First-principles data

rhombohedral ZnGaPS (R3m, #160) was studied in r2SCAN, where its root-mean-square displacement of Zn along one axis at 298 K equals 0.100 angstrom, its root-mean-square displacement of Ga along one axis at 298 K equals 0.086 angstrom, its root-mean-square displacement of P along one axis at 298 K equals 0.081 angstrom and its root-mean-square displacement of S along one axis at 298 K equals 0.086 angstrom. Within r2SCAN+U, Ca2MnSbO6 (P21/m) (at 600 K) is found to have an intragranular κ_lat along the a axis (grain size 100 nm) of 2.1 W m⁻¹ K⁻¹, a single-grain lattice thermal conductivity κl (b axis, 100 nm grain) of 2.8 W m⁻¹ K⁻¹ and a κL along c in a single 100 nm grain of 2.1 W m⁻¹ K⁻¹. Within r2SCAN, Li2BeSiS4 (I-4) is found to have an average on-site force constant of Li of 48 N/m, an average on-site force constant of Be of 128 N/m, an average on-site force constant of Si of 316 N/m and an average on-site force constant of S of 164 N/m. Hole carriers in rhombohedral RbBiF₆ (R-3, #148) was studied in r2SCAN with spin–orbit coupling (remark: The holes are so heavy that they may hop rather than move in bands, which the calculation assumes), where its thermopower S with 1e+18 carriers/cm³ at room temperature equals 876 uV/K, its thermopower S with 1e+19 carriers/cm³ at room temperature equals 678 uV/K, its thermopower S with 1e+20 carriers/cm³ at room temperature equals 480 uV/K and its thermopower S with 1e+21 carriers/cm³ at room temperature equals 281 uV/K. Sn2Te5 (C2/m) was studied in HSE06 with spin–orbit coupling, where its conductivity-to-relaxation-time ratio (undoped, most conductive direction, 300 K) equals 0.0050 ×10¹⁸ per Ω m s, its conductivity-to-relaxation-time ratio (undoped, most conductive direction, 600 K) equals 0.29 ×10¹⁸ per Ω m s, its conductivity-to-relaxation-time ratio (undoped, most conductive direction, 900 K) equals 1.5 ×10¹⁸ per Ω m s, its σ2/τ (undoped, 300 K) equals 0.00098 ×10¹⁸ per Ω m s, its σ2/τ (undoped, 600 K) equals 0.059 ×10¹⁸ per Ω m s and its σ2/τ (undoped, 900 K) equals 0.32 ×10¹⁸ per Ω m s. Within r2SCAN, monoclinic AlPO₄ (C2, #5) (remark: signs depend on the cell's orientation) is found to have a piezo constant e34 of 0.00 C m⁻² and a piezo constant e36 of 0.01 C m⁻². hexagonal CaZnPb (P6₃mc, #186) was studied in r2SCAN with spin–orbit coupling (remark: The undoped crystal's own electrons and holes change the coefficient by 10 μV/K or more up to 10²⁰ per cm³ at 300 K, up to 10²⁰ at 600 K and up to 10²¹ at 900 K, and the second set's often at heavier doping and lower temperature too. Those values, of which some even have their sign reversed, hang on the overlap, and on giving electrons and holes the same relaxation time. r2SCAN can close a real gap. HSE06 gives these bands no gap), where its intrinsic thermopower at room temperature with a scattering rate proportional to the density of states equals 3 uV/K, its intrinsic thermopower at 600 K with a scattering rate proportional to the density of states equals 5 uV/K and its intrinsic thermopower at 900 K with a scattering rate proportional to the density of states equals 9 uV/K. Within r2SCAN+U and HSE06, alpha-Ni2P2O7 (P21/c) is found to have an εs of 6.7.